Simulation summary

| Crystal | Space group | System | Theory | M_tot per cell [Bohr magnetons] | Maximum spin magnetic moment on a single atom [Bohr magnetons] |
|---|---|---|---|---|---|
| La2GeMoO8 | I-4 | v_Mo (q = 0) defect, supercell size: 48 atoms | r²SCAN+rVV10 | 6 | 1.062 |